Relaxed structures from a DFT study of N on O's site next to Zr on Al's site in Al2O3 (R-3c)

They can include metastable forms and reference structures, such as a clean host or a free molecule. Learned potentials proposed many of the starting structures, and made any amorphous part.

A periodic cell (Al75NO113Zr, charge -1, net moment 1 μB), relaxed in r2SCAN:
190
Lattice="4.7594 10.9914 -4.332 7.1392 -9.6175 -4.332 -11.8986 -1.3739 -4.332" pbc="T T T"
O -0.761 -1.489 -11.965
O 1.648 0.119 -11.905
O -0.934 1.382 -11.924
Al -0.046 0.003 -11.073
Al -0.055 -2.778 -10.611
Al -2.401 1.395 -10.585
Al 2.367 1.42 -10.608
O -1.658 -5.39 -9.75
O 3.219 -3.069 -9.776
O -1.693 -2.879 -9.755
O 0.457 -1.255 -9.823
O 3.471 0.242 -9.815
O 0.706 1.285 -9.78
O -1.655 2.875 -9.751
O 3.112 2.895 -9.754
O -1.65 5.388 -9.755
O -3.85 -4.133 -9.749
O 0.919 -4.129 -9.749
O -4.033 -1.259 -9.742
O 5.496 -1.261 -9.749
O -1.534 0.05 -9.73
O -4.046 1.273 -9.746
O 5.584 1.306 -9.735
O -3.843 4.122 -9.749
O 0.918 4.129 -9.75
Zr 2.38 -1.342 -9
Al -4.764 -5.499 -8.903
Al -0.012 -5.494 -8.902
Al -2.384 -1.368 -8.908
Al 7.141 -1.381 -8.901
Al 0.003 2.747 -8.906
Al 4.77 2.75 -8.907
Al -4.766 2.752 -8.905
Al -2.386 6.861 -8.909
Al -4.758 -8.243 -8.425
Al 2.385 -4.19 -8.393
Al -2.391 -4.119 -8.423
Al -4.764 -0.001 -8.42
Al -0.031 0.01 -8.376
Al 4.804 0.036 -8.409
Al 9.502 0.003 -8.435
Al -2.375 4.11 -8.43
Al 2.384 4.121 -8.423
Al -4.763 8.249 -8.409
O -0.905 -9.588 -7.637
O -3.105 -8.338 -7.59
O -5.488 -6.76 -7.583
O -0.733 -6.757 -7.584
O -3.307 -5.494 -7.582
O 1.448 -5.537 -7.576
O 4.047 -4.254 -7.568
O -5.492 -4.24 -7.569
O -0.745 -4.245 -7.578
O -3.131 -2.645 -7.582
O 6.425 -2.647 -7.575
O -5.683 -1.372 -7.57
O -0.968 -1.397 -7.572
O 8.596 -1.379 -7.585
O -3.127 -0.112 -7.567
O 6.445 -0.103 -7.577
O -5.495 1.484 -7.579
O -0.759 1.513 -7.578
O 4.064 1.516 -7.571
O 8.782 1.494 -7.59
O -3.309 2.743 -7.585
O 1.454 2.767 -7.578
O 6.231 2.766 -7.567
O -5.493 4.003 -7.584
O -0.729 4.015 -7.584
O 4.034 4.024 -7.583
O 8.79 4.021 -7.579
O -7.882 5.601 -7.583
O -3.096 5.59 -7.611
O 1.654 5.608 -7.583
O -5.678 6.871 -7.555
O -0.913 6.862 -7.581
O -3.113 8.136 -7.551
O 1.629 -2.803 -7.484
O 3.987 -1.334 -7.489
N 1.602 -0.123 -7.52
Al 2.368 1.35 -6.758
Al -2.352 9.671 -6.755
Al -7.138 -6.861 -6.74
Al -2.378 -6.853 -6.738
Al 2.385 -6.881 -6.733
Al -4.766 -2.751 -6.738
Al -0.01 -2.761 -6.722
Al 4.778 -2.752 -6.716
Al 9.497 -2.757 -6.739
Al -7.148 1.374 -6.743
Al -2.388 1.374 -6.737
Al 7.144 1.384 -6.735
Al -4.742 5.459 -6.741
Al 0.015 5.479 -6.739
Al 4.759 5.496 -6.739
Al 2.418 -9.606 -6.256
Al -4.761 -5.495 -6.257
Al 4.762 -5.5 -6.255
Al -7.14 -1.37 -6.252
Al -2.385 -1.38 -6.259
Al 2.364 -1.347 -6.257
Al -9.522 2.746 -6.262
Al -4.766 2.719 -6.256
Al 0.004 2.738 -6.253
Al 4.756 2.747 -6.256
Al -2.327 6.847 -6.276
Al 2.38 6.866 -6.258
Al 7.136 6.871 -6.254
Al 0 -5.501 -6.249
Al 7.14 -1.369 -6.25
O 3.129 -8.118 -5.418
O 0.928 -6.87 -5.41
O 5.686 -6.867 -5.413
O -1.656 -5.598 -5.416
O 3.109 -5.602 -5.411
O 7.868 -5.606 -5.415
O -8.794 -4.01 -5.403
O -4.036 -4.013 -5.411
O 0.706 -4.042 -5.372
O 5.49 -4.018 -5.408
O -1.473 -2.755 -5.409
O -6.223 -2.749 -5.403
O 3.309 -2.74 -5.396
O -8.788 -1.488 -5.408
O -4.032 -1.492 -5.412
O 0.714 -1.521 -5.37
O 5.521 -1.494 -5.371
O -6.401 0.114 -5.422
O -1.648 0.106 -5.413
O 3.123 0.117 -5.363
O -8.599 1.381 -5.43
O -3.835 1.358 -5.416
O 0.91 1.405 -5.362
O 5.684 1.374 -5.408
O -6.419 2.636 -5.419
O -1.651 2.632 -5.41
O 3.112 2.64 -5.414
O -4.038 4.155 -5.398
O 0.738 4.23 -5.416
O 5.483 4.237 -5.412
O -1.432 5.475 -5.418
O 3.3 5.496 -5.413
O 0.732 6.755 -5.417
O 5.486 6.764 -5.405
O 3.105 8.347 -5.429
O 0.931 9.609 -5.42
Al 4.767 -8.241 -4.572
Al -2.383 -4.122 -4.572
Al 2.376 -4.113 -4.575
Al -9.506 0.006 -4.58
Al -4.758 -0.005 -4.575
Al 0.009 -0.006 -4.58
Al 4.764 -0.003 -4.566
Al -2.376 4.11 -4.574
Al 2.384 4.113 -4.577
Al 4.748 8.255 -4.579
Al 2.382 -6.861 -4.086
Al -4.758 -2.751 -4.093
Al 0 -2.753 -4.08
Al 4.756 -2.743 -4.081
Al -7.128 1.389 -4.105
Al -2.371 1.369 -4.089
Al 2.382 1.37 -4.096
Al 0.003 5.487 -4.092
Al 4.755 5.496 -4.094
O -3.113 -2.862 -3.251
O -5.474 -1.261 -3.256
O -5.475 1.264 -3.26
O 3.839 4.125 -3.253
O 1.65 5.379 -3.252
O 1.654 -5.382 -3.238
O -0.927 -4.122 -3.238
O 3.838 -4.119 -3.243
O 1.652 -2.863 -3.231
O -0.731 -1.267 -3.239
O 4.035 -1.266 -3.226
O -3.293 -0.005 -3.249
O 1.457 -0.002 -3.235
O -0.731 1.258 -3.238
O 4.031 1.265 -3.235
O -3.101 2.848 -3.239
O 1.657 2.861 -3.241
O -0.913 4.113 -3.25
Al -2.373 -1.383 -2.41
Al 2.38 -1.372 -2.4
Al 0.005 2.743 -2.409
Al -0.001 0 -1.925
O 0.923 -1.372 -1.076
O -1.655 -0.108 -1.09
O 0.732 1.486 -1.08
